{"formula": "bound product complex of Co(acac)2 reacting with SiH2Cl2 in the gas phase to Co(acac)Cl and SiH2ClOC(CH3)(CHC(CH3)(O))", "case": "quartet; acac: acetylacetonate", "xc": "ωB97X-D3(BJ)", "r(Co–O) of the scissile bond [Å]": 3.05, "Mayer bond index of the Co-O bond that the reaction cleaves": 0.00, "r(Si–Cl) of the scissile bond [Å]": 3.59, "Mayer bond index of the Si-Cl bond that the reaction cleaves": 0.04, "Co-Cl internuclear distance for the bond formed in going from reactants to products [Å]": 2.23, "Mayer bond order of the Co–Cl bond formed in the reaction": 0.74}